compound; symmetry; case; theory; result
trigonal YCu2As2(11-20) surface; P-3m1; 6.0 Å film; HSE06; electronic density of states near the Fermi level (within about 0.2 eV) 0.508 states/eV per atom
tetragonal ScFeSi(100) surface; I4/mmm; 3.8 Å film; HSE06; "electronic density of states near the Fermi level (within about 0.2 eV) 0.389 states/eV per atom; spin polarization near EF -30.85 %; maximum atom-resolved spin moment 3.007 μ_B"
Y6In2N; Fm-3m; (111) surface, 16.6 Å film; PBEsol; electronic density of states near the Fermi level (within about 0.2 eV) 0.919 states/eV per atom
L21 TiCu2Al; -; -; OFR2; "electronic density of states near the Fermi level (within about 0.2 eV) 0.412 states/eV per atom; avg. Fermi velocity vF 5.134 10⁵ m/s"
W2Al; P-3m1; (11-20) surface, 11.1 Å film; r2SCAN; electronic density of states near the Fermi level (within about 0.2 eV) 0.529 states/eV per atom
tetragonal ZrV2Ga4; I4/mmm; -; PBEsol; electronic density of states near the Fermi level (within about 0.2 eV) 0.352 states/eV per atom
Cu2GeSTe2; Imm2; (100) surface, 8.3 Å film; PBEsol; electronic density of states near the Fermi level (within about 0.2 eV) 0.586 states/eV per atom
rhombohedral CrNbCN(11-20) surface; R3m; 4.6 Å film; HSE06; "electronic density of states near the Fermi level (within about 0.2 eV) 0.210 states/eV per atom; spin polarization near EF 43.32 %; maximum atom-resolved spin moment 2.341 μ_B"